CdHfMg<sub>2</sub> (No. 123) by BEEF-vdW → volume 21.4 Å³/atom
ordered ZrTa<sub>0.5</sub>Nb<sub>0.5</sub>Ge (No. 71), -1.2% (001) biaxial strain by r²SCAN → energy relative to the unstrained cell 5.771 meV/atom, mean in-plane stress, positive in tension -4.202 GPa
In5AlN3P3 (P3m1) by r²SCAN → formation energy -0.21 eV/atom
CSi<sub>9</sub>Sn<sub>4</sub> (No. 8), uniaxially strained by -0.8% along [001] by BEEF-vdW → energy relative to the unstrained cell 0.647 meV/atom, uniaxial stress, positive in tension -1.132 GPa
manganese(II) selenide (No. 63), using the TiSe cell parameters by LDA → density of states within about 0.4 eV of the Fermi level 0.970 states/eV per atom, spin polarisation near the Fermi level -17.41 %, largest spin moment on one atom 3.650 μB
IrNiZn<sub>6</sub> (No. 25) by MACE-MPA-0 (machine-learned potential) → formation energy -0.19 eV/atom
Ni<sub>3</sub>O<sub>7</sub>Zn (No. 148), +1% (0001) biaxial strain by revTPSS → calculated smallest direct gap 1.074 eV
Mo<sub>5</sub>Ni<sub>2</sub> (No. 12), P = 9 GPa by r²SCAN → longest distance from Mo to its first shell of neighbours 2.937 Å, change in volume -3.339 %
Ta3Co7RuAl (P3m1) by LDA (remark: doubtful: it includes the strain energy of another functional's geometry) → formation energy -0.25 eV/atom
Co<sub>7</sub>Cu (No. 225) by PBEsol+SOC → net magnetic moment 1.36 μB/atom
CH<sub>3</sub>N<sub>3</sub>O<sub>2</sub>Se (No. 2), +1.6% (010) biaxial strain by r²SCAN+D3(BJ) (remark: doubtful) → mean electron effective mass 3.39 m_e
FeNi<sub>3</sub> (No. 139) by PBEsol+DMFT → largest lasting moment of a d shell in the paramagnet 2.402 μB, largest instantaneous moment of a d shell 2.671 μB
Al<sub>3</sub>Cu<sub>3</sub>Ru (No. 160) by LDA → density of states within about 0.2 eV of the Fermi level 0.509 states/eV per atom
Cl<sub>2</sub>O<sub>2</sub>Pb<sub>2</sub>Zn (No. 12), +3% biaxial strain in (001), no Poisson relaxation by r²SCAN+rVV10 → mean distance to the nearest neighbour 2.267 Å, shortest distance from Cl to its first shell of neighbours 2.697 Å, longest distance from Cl to its first shell of neighbours 2.697 Å
SrMnAs (P4/nmm), at 4.5 GPa by HSE06 (remark: doubtful: it relaxed to a cell whose proportions differ from the given one's by over 8%) → elastic constant C13 33.75 GPa, elastic constant C33 89.67 GPa, elastic constant C44 35.95 GPa, largest spin moment on one atom 4.245 μB, Poisson's ratio (Hill average) 0.226, longitudinal speed of sound in a polycrystal 4.653 km/s
MgS<sub>2</sub>Sc (No. 166) by LDA → formation energy -1.79 eV/atom